Simulation summary

| Formula | Case | Method | Remark | Initial-state O 1s core-level binding energy shift relative to the O average in the defect-free film [eV] | O 1s binding energy shift in the initial-state approximation, relative to the same atom without the defect [eV] |
|---|---|---|---|---|---|
| melt-quenched amorphous InGaZnO4 (quench rate 270 K/ps) | O atom (bonded to 2 In and 1 Ga; 3.14 Å from the defect) at an O vacancy (charge 0; the missing O was bonded to 2 In and 2 Zn; nearest metals Zn at 1.5 Å, Zn at 1.9 Å, In at 1.9 Å, In at 2.4 Å and Ga at 3.5 Å) | r²SCAN | not checked against measurements; a learned potential made the glass; with the core hole its sign may differ | -0.68 | 0.13 |